Task: estimate the optB86b-vdW on r²SCAN geometries result for Sn migration by the vacancy mechanism in Ta2N in P-31m (on Ta's site, paired with a vacancy of Ta) (remark: not checked against measurements; the host rearranges differently round the pair and the lone vacancy).
Answer: solute-vacancy binding energy (positive if they attract) 0.79 eV

Task: estimate the r²SCAN ΔSCF on r²SCAN+rVV10 geometries result for a Cl atom (in ClMoO; bonded to Mo) of reacted MoOCl4 (split into ClMoO (on Ru) and 3 × Cl (on Ru)) on bare Ru(0001) slab (adsorbed at a surface density of 0.99 × 10¹⁴ per cm²) (remark: not checked against measurements; other products may be lower).
Answer: core-level Cl 2p3/2 binding-energy shift (relative to Cl bonded to Mo in gaseous MoOCl4, after adding the adsorbate-free surface's work function) -2.46 eV, initial-state part of the Cl 2p3/2 shift (relative to Cl bonded to Mo in gaseous MoOCl4, after adding the adsorbate-free surface's work function) -0.56 eV and final-state (screening) part of the Cl 2p3/2 shift (relative to Cl bonded to Mo in gaseous MoOCl4, after adding the adsorbate-free surface's work function) -1.90 eV

Task: estimate the transition-state theory on HSE06-D3(BJ)//r²SCAN+rVV10 result for the reaction Zr(NMe2)4 → Zr(NMe2)3* + NMe2* (Zr(NMe2)4 = tetrakis(dimethylamido)zirconium) at a full inhibitor layer of bis(dimethylamino)dimethylsilane (bound by SiMe2(NMe2)2 + H* → SiC4H12N* + C2H7N; 2.3 per nm²) on hydroxylated monoclinic ZrO2(-111), with 4.5 bridging OH per nm² (1.33 nm² cell, gas at 10 Pa) (remark: not checked against measurements; from a constrained structure, not a true saddle; the final products' energy is unknown; the reference layer relaxed to a lower form; with estimated vibrations).
Answer: log10 of the net rate per site in s⁻¹, ignoring competing reactions (150 °C) -65.5, log10 of the net rate per site in s⁻¹, ignoring competing reactions (250 °C) -54.6 and log10 of the net rate per site in s⁻¹, ignoring competing reactions (350 °C) -47.1

Task: estimate the transition-state theory on ωB97M-V//r²SCAN+rVV10 result for the etch step (*Si)SiF3 + HF(g) → *SiH + SiF4(g) (HF breaking the last Si-Si back bond; once the site has reacted with 2 HF) on Si(100)-(2×1), with one H on each dimer atom (1.18 nm² cell) (remark: r2SCAN+rVV10 missed its lab check on barriers).
Answer: log10 of the rate of crossing the barrier in s⁻¹ (from the gas at 1 Torr, per free site, 25 °C) -20.4, log10 of the rate of crossing the barrier in s⁻¹ (from the gas at 1 Torr, per free site, 250 °C) -10.6, log10 of the rate of crossing the barrier in s⁻¹ (from the gas at 1 Torr, per free site, 600 °C) -5.3, log10 of the rate constant of crossing the barrier in s⁻¹ (from the adsorbed state, 25 °C) -14.9 and log10 of the rate constant of crossing the barrier in s⁻¹ (from the adsorbed state, 250 °C) -3.6

Task: estimate the r²SCAN+rVV10 result for the ligand transfer F* + AlCl(CH3)2 → CH3* + AlFCl(CH3), which hands CH3 to a top In atom (originally bonded to 3 O and 3 F) on fluorinated bixbyite In2O3(111) with 3.4 F/nm² (cell area 1.78 nm²) (remark: not checked against measurements).
Answer: adsorption energy before reaction (negative if bound) -2.35 eV, reaction energy (from the separated reactants to the separated products) 0.07 eV, reaction energy (from the separated reactants to the adsorbed products, before desorption) -2.99 eV and desorption energy of the gaseous product 3.07 eV

Q: What does BEEF-vdW on rescaled rev-vdW-DF2 geometries give for one Zn atom filling a monovacancy 3.8 Å beneath the Ir(100) surface (remark: the same calculation in rev-vdW-DF2 missed its lab check on pure metals; the real surface reconstructs, unlike this one)?
A: The substitution energy (Zn taken from solid Zn, Ir returned to solid Ir) is 0.01 eV.

Task: estimate the rev-vdW-DF2 result for the AlCl2 adsorbate on the Al/Sc-terminated Al3Sc(111) facet.
Answer: shortest bond from adsorbate Al to surface Al 2.65 Å, shortest bond from adsorbate Al to surface Sc 2.96 Å, shortest bond from adsorbate Cl to surface Sc 2.64 Å and longest Al-Cl bond length within the adsorbate 2.25 Å

Task: estimate the hybrid DFT (HSE06) result for a Ti interstitial (Ti_i) in tungstenite (WS2) in No. 194.
Answer: distance from the Ti atom to its nearest neighbour, S (charge +2) 2.49 Å, distance from the Ti atom to its nearest neighbour, S (charge +1) 2.48 Å and distance from the Ti atom to its nearest neighbour, S (charge 0) 2.47 Å